| Compound | Space group | Case | Theory | Remark | Result | observed |
|---|---|---|---|---|---|---|
| rock-salt ZrC | Fm$\bar{3}$m, #225 | (110) in-plane biaxial strain of -1.5% | DFT (PBEsol) | without LO-TO splitting | top optical phonon 486 cm-1 | unstrained ZrC (Fm-3m): zone-centre TO phonon = 13 THz, or 434 cm⁻¹ (zone-centre optical mode, TO and LO not distinguished) |
| intermetallic LuZnGa$_3$ | I4mm, #107 | in the unit cell of LaZnGa$_3$ | DFT (PBEsol) | - | density of states within about 0.2 eV of the Fermi level 0.298 states/eV per atom; Drude plasma energy (mean over directions) 5.243 eV; Drude plasma energy (in the basal plane) 5.538 eV; resistivity times mean free path, ρλ (mean over directions) 15.67 10⁻¹⁶ Ω m²; resistivity times mean free path, ρλ (in the basal plane) 14.63 10⁻¹⁶ Ω m²; resistivity times mean free path, ρλ (along c) 18.26 10⁻¹⁶ Ω m² | - |
| CsHO | Cmc2$_1$, #36 | - | DFT (PBEsol) | - | calculated band gap 3.93 eV | - |
| BaSr3Ni4Si4 | I4mm | at 4 GPa | r2SCAN meta-GGA | without LO-TO splitting | top optical phonon 342 cm-1 | - |
| BiInTe3 | P21/m | - | DFT (PBEsol) | - | calculated band gap 0.36 eV | - |
| CuPt-ordered GaAlAs2 | R3m | - | HSE06 hybrid DFT | - | calculated band gap 1.75 eV | - |
| Sc$_2$S$_2$Te | Immm, #71 | - | DD-r2SCANH | - | calculated band gap 1.74 eV | - |
| Li3Zn | P-6m2 | - | r2SCAN meta-GGA | - | resistivity times mean free path, ρλ (in the basal plane) 8.581 10⁻¹⁶ Ω m²; resistivity times mean free path, ρλ (along c) 12.05 10⁻¹⁶ Ω m² | - |
| ordered Cd$_{0.5}$Zn$_{0.5}$S | I$\bar{4}$2d, #122 | - | mBEEF | - | energy of formation -0.82 eV/atom | - |
| W3Ir | Pm-3n | on the lattice of Cr3Ir | r2SCAN+SOC | - | density of states within about 0.2 eV of the Fermi level 0.659 states/eV per atom | - |
| Mo$_3$SnS$_7$Te | P3m1, #156 | uniaxial strain ∥ [1$\bar{1}$00]: +1%, transverse dimensions constant | r2SCAN+D3(BJ) | - | lowest optical phonon at the zone centre (negative if imaginary) 15.27 cm⁻¹ | - |
| La$_3$Y$_3$Zn$_3$Al$_2$Ga | Imm2, #44 | - | AM05 | doubtful: it includes the strain energy of another functional's geometry | energy of formation -0.33 eV/atom | - |